DFT results

With r2SCAN, we obtain for rhombohedral Pd$_3$Pt$_4$Cu$_4$ (R$\bar{3}$m, #166) (remark: the magnetic order is undecided) a largest atomic moment of 0.39 μB, a magnetisation of 0.06 T, a size of the spin polarisation at Fermi level of 22 % and a lead of parallel spins over the best other order of -0.5 meV per magnetic atom.